With PBE0-D3(BJ)/SMD//B3LYP-D4, we obtain for the aqueous cleavage of the Si-N bond of Si(OH)3-NHSiH3 (a cluster model of silicon nitride) by H2F3⁻ (3 further explicit waters, etchant at 1 mol/L, associative path) (remark: this method missed its lab check; the change with temperature is unreliable; ωB97M-V's Si-N barriers are far below those from measured etch rates) a log10 of the per-bond transition state theory rate in s⁻¹ at 80 °C in 1 M etchant of 2.8.
With rev-vdW-DF2 on r2SCAN+rVV10 geometries, we obtain for the reaction Si-O + HCl → Si-Cl + H-O of one molecule with one Si-O bond in P2O5-SiO2 glass with an atomic ratio Si:P of 8:1 (model composition Si32P4O74) (at the bond with the lowest transition state found) (remark: barely checked against measurements; the glass is a bond-switching model; probably about 0.2 eV too low, to judge by coupled cluster on molecules) a ΔE‡ relative to the molecule's lowest minimum beside the bond of 0.92 eV.
Calculations on an AB-type thermal ALD process (A = [RhCl(PF3)2]2, B = SiH4) for RhSi on Si-terminated RhSi(011) in the MnP structure (lattice constants b < a < c) (doses: 10 Pa for 2 s then 100 Pa for 10 s, with 5 s purges) with a mean-field microkinetic model on r2SCAN+rVV10//rev-vdW-DF2 (worse than guessing on published processes) (remark: this model missed its lab check; growth from the precursor alone may be false; some by-products' volatility is assumed; saturation is unsure, as dense layers rebuild the surface; no growth of RhSi; that may be false, as this functional puts deposition too far uphill) yield a net number of Rh atoms deposited per unit area per cycle at 100 °C of 0.00 atoms/nm² and a net number of Si atoms deposited per unit area per cycle at 100 °C of 0.00 atoms/nm².
With HSE06 ΔSCF on r2SCAN geometries, we obtain for a Nb substitutional on Si (Nb_Si) in β-Si3N4 in P63/m (charge +1, atom: Si with 4 N at 1.72 to 1.75 Å, 3.0 Å from the defect) (remark: such values missed their lab check; the frozen core may make Si's shifts 10 to 20% too large) a Si 2p core-level shift relative to the perfect crystal of 0.58 eV.
With r2SCAN+rVV10, we obtain for ZnEt2 adsorbed on Ge(100)-(2×1), with one Cl on each dimer atom (coverage 0.78 per nm², intact) (remark: at best metastable, as a reacted form is lower in r2SCAN+rVV10) a Bader charge on the adsorbate (net, positive for electron loss) of 0.03 e and a ΔE_vac on adsorption of 0.03 eV.
Calculations on a Ru interstitial defect (Ru_i) in zinc blende CdS (in the growth that favours it most, with chemical potentials relative to the elements of 0 eV for Ru) with r2SCAN with HSE06 band edges (remark: a lower state may be missing; the defect may not keep this charge in a larger cell; an unsure finite-size correction; not checked against measurements) yield an E_f(q = +4, EF = E_VBM) of 0.75 eV.
With r²SCAN, we obtain for an O atom (bonded to 3 In and 1 Zn; 3.80 Å from the defect) at interstitial H (charge +1; as a hydroxyl; nearest metals In at 2.5 Å, In at 2.7 Å, In at 2.8 Å, In at 2.8 Å and In at 2.9 Å) in amorphous In-Zn oxide (In:Zn = 5:1) (remark: such values missed their lab check; a learned potential made the glass) a NQCC C_Q for ¹⁷O of -3.02 MHz and an asymmetry parameter of the nuclear quadrupole interaction of 0.44.
With HSE06 (relaxed in HSE06), we obtain for substitutional N at the O site in a-InGaZnO with In:Ga:Zn = 10:1:1 (mean over sites) (remark: a learned potential made the glass; not checked against measurements, and a related check on crystals missed; the sites that gave a value needn't be typical) a reaction energy ΔE for V_O (charge 0) + ½N2 → filled site (charge -1) with EF at the conduction band minimum (negative if favourable) of 0.96 eV.
With r2SCAN+rVV10 on rescaled rev-vdW-DF2 geometries, we obtain for Mg filling a single Ni vacancy 4.4 Å beneath the δ-Ni2Si(100) surface with Ni termination (axes b < a < c) (remark: the same calculation in rev-vdW-DF2 missed its lab check on pure metals; the clean slab may be magnetic) a Mg-for-Ni substitutional energy E_subst (reference states: pure solid Mg, pure ferromagnetic solid Ni) of 1.10 eV.
With a collision-limit estimate on ωB97M(2)//PBE0-D3(BJ), we obtain for the gas-phase reaction HfCl3(O2CH) → HfCl3 + O2CH (remark: not checked against measurements) a log10(k∞,max/s⁻¹) at 200 °C of -41.1, a log10(k∞,max/s⁻¹) at 300 °C of -30.6 and a log10(k∞,max/s⁻¹) at 400 °C of -23.3.
Calculations on gaseous HfCl3(OMe) (name: trichloro(methoxo)hafnium) with PBE0-D3(BJ)//ωB97X-D3(BJ) (remark: not checked against measurements) yield a vertical ionisation energy (VIE) of 10.83 eV, an adiabatic ionization energy of 10.44 eV, an AEA of 0.60 eV and a vertical electron detachment energy of the anion of 2.09 eV.
With r²SCAN, we obtain for an O atom (bonded to 1 In, 1 Ga and 1 Zn; 3.88 Å from the defect) at interstitial H (charge +1; as a hydroxyl; nearest metals Ga at 2.4 Å, In at 2.6 Å, In at 2.7 Å, In at 2.9 Å and In at 3.0 Å) in amorphous In-Ga-Zn-O (In:Ga:Zn = 1:2:1) (remark: such values missed their lab check; a learned potential made the glass) a NQCC C_Q for ¹⁷O of 5.07 MHz and an asymmetry parameter of the nuclear quadrupole interaction of 0.27.